r2SCAN+rVV10 run on α-cristobalite SiO2(101) surface with 4.9 single silanol groups per nm², Cl atom (bonded to B; accepting an H bond from O; one of 2 alike) of intact adsorbed BCl3, areal coverage of 0.61 per square nanometer finished: Cl–B bond length = 1.85 Å, length of the hydrogen bond accepted from oxygen, measured between H and the acceptor = 2.21 Å, Δz above the uppermost heavy atom of the adsorbate-free surface = 2.0 Å
r2SCAN run on interstitial H in amorphous InGaZnO4 (cooling rate of 270 × 10¹² K/s), in charge state +1, bonded as H–O(Zn)2(In) with O–Zn 2.04, 2.06 Å and O–In 2.24 Å, next O 2.09 Å from H (remark: a learned potential made the glass; this method's wavenumbers just missed their lab check) finished: calculated harmonic O-H stretch frequency = 3555 cm^-1, O–H bond length = 0.975 Å, net Bader charge of H = 0.59 e